First-principles data

We ran RPBE//rev-vdW-DF2 on Al(CH$_3$CH(CH$_2$)CH$_3$)2Cp on the Al-terminated NiAl(100) slab (remark: the same calculation in rev-vdW-DF2 missed its lab check on binding energies; a bond is so stretched that an adsorbate may be little more than its pieces; an adsorbate's ring lies on the surface, and has nearly left its metal) and found that its harmonic Gibbs free energy of adsorption at 10 Pa and 200 °C is 0.69 eV, its harmonic Gibbs free energy of adsorption at 10 Pa and 300 °C is 1.03 eV and its harmonic Gibbs free energy of adsorption at 10 Pa and 400 °C is 1.36 eV.

When Cu(iPr-amd) adsorbed on Al/Cu-terminated η2-CuAl(001) (axes b < c < a) (iPr-amd: N,N'-diisopropylacetamidinate) is calculated with r2SCAN+rVV10//rev-vdW-DF2 (remark: the same calculation in rev-vdW-DF2 missed its lab check on binding energies), the harmonic Gibbs free energy of adsorption at 10 Pa and 200 °C is -3.14 eV, the harmonic Gibbs free energy of adsorption at 10 Pa and 300 °C is -2.83 eV and the harmonic Gibbs free energy of adsorption at 10 Pa and 400 °C is -2.51 eV.

We ran rev-vdW-DF2 on HI on Al-terminated Ni$_2$Al$_3$(10-11) (remark: this method missed its lab check on binding energies; some starts fell apart, so it may be short-lived) and found that its harmonic Gibbs free energy of adsorption at 10 Pa and 200 °C is 0.60 eV, its harmonic Gibbs free energy of adsorption at 10 Pa and 300 °C is 0.81 eV and its harmonic Gibbs free energy of adsorption at 10 Pa and 400 °C is 1.02 eV.